Computed values

Crystal, Space group, Case, Method, Result
Sr3Cu4Ag4, Immm, -, r2SCAN, net magnetization 0.00 Bohr magnetons per atom
BaIr(0001) surface, R-3m, slab: large, RPBE, DFT-RPBE adsorption energy E_ads of H -0.34 eV; RPBE Ead(CO) -0.43 eV; difference in adsorption energy (H minus CO) calculated with the RPBE functional 0.09 eV
MgPt2, I4_1/amd, -, r2SCAN, net magnetization 0.00 Bohr magnetons per atom
Tl2ZnF4, I4/mmm, -, r2SCAN+rVV10, D_calc 7.99 g/cm^3; signed distance to the hull of all other phases (positive above) 0 meV atom⁻¹; cohesive energy of the solid 3.66 eV/atom
RbKO, R-3m, -, r2SCAN, ion-clamped dielectric constant (r²SCAN) 3.09
Sr2Hf7O16, R-3, -, PBE0, static dielectric constant κ 17.1
Mg2SeS, R3m, -, r2SCAN+rVV10, formation enthalpy -1.54 eV/atom
Zr5Si3B, P63/mcm, (10-12) surface, r2SCAN, work function 3.81 eV